1. bilayer model 2 of a-SiO2 on top of a-InGaZnO4, O atom (bonded to 2 Si at 1.61 to 1.62 Å with an angle of 142°; 2.9 Å from the defect's centre; 2.4 Å into the amorphous SiO2 from the interface) at an O vacancy with added Cl (charge +1; 0.4 Å into the amorphous SiO2 from the interface) in a stack: HSE06 (remark: one small model of the interface; includes a wider rearrangement of the stack) q_IAO(O) in the ground state -0.92 e
2. HfO2 on InGaZn4O7 (both amorphous), O atom (bonded to 1 Si at 1.70 Å, 1 Ga at 1.99 Å and 1 In at 2.14 Å; bonded to the added Si; 3.3 Å into the amorphous InGaZn4O7 from the interface) at Si on Zn's site with added H (charge +3; 3.7 Å into the amorphous InGaZn4O7 from the interface) in a stack: HSE06 (remark: one small model of the interface; includes a wider rearrangement of the stack) q_IAO(O) in the ground state -0.86 e
3. SiO2/4H-SiC(1-100), O atom (bonded to 2 Si at 1.56 to 1.70 Å with an angle of 166°; 2.4 Å from the defect's centre; 3.8 Å into the amorphous SiO2 from the interface) at an O vacancy (charge +2; 2.6 Å into the amorphous SiO2 from the interface) in a stack: HSE06 (remark: one small model of the interface) q_IAO(O) in the ground state -0.88 e
4. Al2O3 on SiO2 (both amorphous), O atom (bonded to 1 Si at 1.69 Å and 2 Al at 1.85 to 1.94 Å; 4.7 Å from the defect's centre; 0.8 Å into the amorphous Al2O3 from the interface) at an O vacancy (charge +1; spin moment 1 μB; 2.6 Å into the amorphous Al2O3 from the interface) in a stack: HSE06 (remark: one small model of the interface) q_IAO(O) in the ground state -0.87 e
5. amorphous HfO2 on monolayer MoS2, O atom (bonded to 3 Hf at 1.98 to 2.20 Å; 2.4 Å from the defect's centre; 2.6 Å into the amorphous HfO2 from the interface) at an O dangling bond (backed by three Hf) (charge -1; 1.5 Å into the amorphous HfO2 from the interface) in a stack: HSE06 on HSE06+D3(BJ) geometries (remark: one small model of the interface) q_IAO(O) in the ground state -0.76 e
6. amorphous ZrO2 on amorphous Al2O3, O atom (bonded to 4 Zr at 2.04 to 2.30 Å; 2.4 Å from the defect's centre; 6.0 Å into the amorphous ZrO2 from the other interface) at an O vacancy (charge +1; spin moment 1 μB; 5.7 Å into the amorphous ZrO2 from the interface) in a stack: HSE06 (remark: one small model of the interface) q_IAO(O) in the ground state -0.76 e
7. amorphous Al2O3 on amorphous In3GaZn2O8, O atom (bonded to 1 Zn at 1.84 Å, 1 Ga at 1.86 Å and 1 In at 2.17 Å; 3.8 Å from the defect's centre; 1.8 Å into the amorphous In3GaZn2O8 from the interface) at an In vacancy with added 2 H (charge -1; 2.0 Å into the amorphous In3GaZn2O8 from the interface) in a stack: HSE06 (remark: one small model of the interface) q_IAO(O) in the ground state -0.99 e
8. HfO2 on In3GaZn2O8 (both amorphous), O atom (bonded to 4 Hf at 2.21 to 2.32 Å; 2.9 Å from the defect's centre; 3.2 Å into the amorphous HfO2 from the interface) at an O vacancy (charge +2; 0.4 Å into the amorphous HfO2 from the interface) in a stack: HSE06 (remark: one small model of the interface; includes a wider rearrangement of the stack; atoms move off their sites) q_IAO(O) in the ground state -0.84 e
9. amorphous La2O3 on amorphous HfO2, O atom (bonded to 3 La at 2.25 to 2.35 Å; 3.8 Å from the defect's centre; 6.1 Å into the amorphous La2O3 from the interface) at an O vacancy (charge 0; 3.5 Å into the amorphous La2O3 from the interface) in a stack: HSE06 (remark: one small model of the interface; includes a wider rearrangement of the stack; atoms move off their sites; the atoms were relaxed in a higher electronic state) q_IAO(O) in the ground state -0.67 e
10. Al2O3/GaN(0001) interface, O atom (bonded to 3 Al at 1.73 to 1.90 Å; 4.3 Å from the defect's centre; 2.9 Å into the amorphous Al2O3 from the interface at the Ga face (0001) of GaN) at interstitial H (charge -1; 3.3 Å into the amorphous Al2O3 from the interface at the Ga face (0001) of GaN) in a stack: HSE06 (remark: one small model of the interface; the glass has partly ordered; includes a wider rearrangement of the stack) q_IAO(O) in the ground state -0.91 e
11. SiO2/GaN structure with polar interfaces, O atom (bonded to 1 Si at 1.60 Å and 1 Ga at 1.82 Å with an angle of 126°; 2.5 Å from the defect's centre; 0.9 Å into the amorphous SiO2 from the interface at the Ga face (0001) of GaN) at a Ga dangling bond (backed by three N) with added OH (charge 0; 0.4 Å into the amorphous SiO2 from the interface at the Ga face (0001) of GaN) in a stack: HSE06 (remark: one small model of the interface) q_IAO(O) in the ground state -0.88 e
12. GeO2 layer on the (001) surface of germanium, O atom (bonded to 1 Ge at 1.65 Å; 0.0 Å from the defect's centre; 5.1 Å into the amorphous GeO2 from the interface) at an O dangling bond (backed by one Ge) (charge -1; 5.1 Å into the amorphous GeO2 from the interface) in a stack: HSE06 (remark: one small model of the interface) q_IAO(O) in the ground state -0.94 e